According to DFT (r2SCAN), BaPd2Ga5 [Immm] has an unscreened plasma frequency of 4.90 eV, an rms Fermi velocity ⟨v_F²⟩^(1/2) of 7.73 ×10⁵ m/s, a product of resistivity and mean free path of 17.0 ×10⁻¹⁶ Ω m², a ħω_p,min of 4.07 eV, a largest intraband plasma frequency of 5.68 eV and a ρ × λ (best axis) of 12.8 ×10⁻¹⁶ Ω m².
According to DFT (r2SCAN), Sc10Si3Sb3 [P-62m] has an unscreened plasma frequency of 2.26 eV, an rms Fermi velocity ⟨v_F²⟩^(1/2) of 2.50 ×10⁵ m/s, a product of resistivity and mean free path of 25.2 ×10⁻¹⁶ Ω m², a ħω_p,min of 2.21 eV, a largest intraband plasma frequency of 2.34 eV and a ρ × λ (best axis) of 24.3 ×10⁻¹⁶ Ω m².
According to DFT (r2SCAN), Al11GaMg17 [Cm, no. 8] has an unscreened plasma frequency of 4.22 eV, an rms Fermi velocity ⟨v_F²⟩^(1/2) of 6.51 ×10⁵ m/s, a product of resistivity and mean free path of 19.8 ×10⁻¹⁶ Ω m², a ħω_p,min of 4.18 eV, a largest intraband plasma frequency of 4.26 eV and a ρ × λ (best axis) of 19.5 ×10⁻¹⁶ Ω m².
At the DFT (r2SCAN) level, hP16-tungsten triboride [P63/mmc, no. 194] shows an unscreened plasma frequency of 2.89 eV, an rms Fermi velocity ⟨v_F²⟩^(1/2) of 6.79 ×10⁵ m/s, a product of resistivity and mean free path of 41.1 ×10⁻¹⁶ Ω m², a ħω_p,min of 2.53 eV, a largest intraband plasma frequency of 3.50 eV and a ρ × λ (best axis) of 28.2 ×10⁻¹⁶ Ω m².
At the DFT (r2SCAN) level, Ir3Te4Se2 [C2/m] shows an unscreened plasma frequency of 2.12 eV, an rms Fermi velocity ⟨v_F²⟩^(1/2) of 3.15 ×10⁵ m/s, a product of resistivity and mean free path of 37.2 ×10⁻¹⁶ Ω m², a ħω_p,min of 1.61 eV, a largest intraband plasma frequency of 2.45 eV and a ρ × λ (best axis) of 30.7 ×10⁻¹⁶ Ω m².
According to DFT (r2SCAN), BiAuZr6 [I4/mmm, no. 139] has an unscreened plasma frequency of 2.23 eV, an rms Fermi velocity ⟨v_F²⟩^(1/2) of 1.95 ×10⁵ m/s, a product of resistivity and mean free path of 21.9 ×10⁻¹⁶ Ω m², a ħω_p,min of 2.17 eV, a largest intraband plasma frequency of 2.34 eV and a ρ × λ (best axis) of 21.2 ×10⁻¹⁶ Ω m².
At the DFT (r2SCAN) level, TaW3Mo8 [Cmmm] shows an unscreened plasma frequency of 7.07 eV, an rms Fermi velocity ⟨v_F²⟩^(1/2) of 8.11 ×10⁵ m/s, a product of resistivity and mean free path of 8.35 ×10⁻¹⁶ Ω m², a ħω_p,min of 6.94 eV, a largest intraband plasma frequency of 7.24 eV and a ρ × λ (best axis) of 7.68 ×10⁻¹⁶ Ω m².
According to DFT (r2SCAN), Sr3Pd2Cu2Ge4 [Immm] has an unscreened plasma frequency of 3.64 eV, an rms Fermi velocity ⟨v_F²⟩^(1/2) of 4.65 ×10⁵ m/s, a product of resistivity and mean free path of 18.5 ×10⁻¹⁶ Ω m², a ħω_p,min of 1.86 eV, a largest intraband plasma frequency of 4.41 eV and a ρ × λ (best axis) of 13.0 ×10⁻¹⁶ Ω m².
According to DFT (r2SCAN), Ga9Rh4Sc11 [Cmmm, no. 65] has an unscreened plasma frequency of 3.12 eV, an rms Fermi velocity ⟨v_F²⟩^(1/2) of 3.64 ×10⁵ m/s, a product of resistivity and mean free path of 23.1 ×10⁻¹⁶ Ω m², a ħω_p,min of 1.50 eV, a largest intraband plasma frequency of 4.79 eV and a ρ × λ (best axis) of 11.6 ×10⁻¹⁶ Ω m².
According to DFT (r2SCAN), Al2Y4P [C2/m, no. 12] has an unscreened plasma frequency of 2.62 eV, an rms Fermi velocity ⟨v_F²⟩^(1/2) of 3.20 ×10⁵ m/s, a product of resistivity and mean free path of 26.0 ×10⁻¹⁶ Ω m², a ħω_p,min of 1.94 eV, a largest intraband plasma frequency of 3.30 eV and a ρ × λ (best axis) of 17.0 ×10⁻¹⁶ Ω m².
According to DFT (r2SCAN), AgMg3Ba4 [P4/mmm, no. 123] has an unscreened plasma frequency of 3.71 eV, an rms Fermi velocity ⟨v_F²⟩^(1/2) of 4.70 ×10⁵ m/s, a product of resistivity and mean free path of 17.8 ×10⁻¹⁶ Ω m², a ħω_p,min of 3.58 eV, a largest intraband plasma frequency of 3.77 eV and a ρ × λ (best axis) of 16.6 ×10⁻¹⁶ Ω m².
According to DFT (r2SCAN), Hf3V2Al6 [Pmmn] has an unscreened plasma frequency of 2.30 eV, an rms Fermi velocity ⟨v_F²⟩^(1/2) of 2.71 ×10⁵ m/s, a product of resistivity and mean free path of 27.7 ×10⁻¹⁶ Ω m², a ħω_p,min of 1.65 eV, a largest intraband plasma frequency of 2.97 eV and a ρ × λ (best axis) of 17.2 ×10⁻¹⁶ Ω m².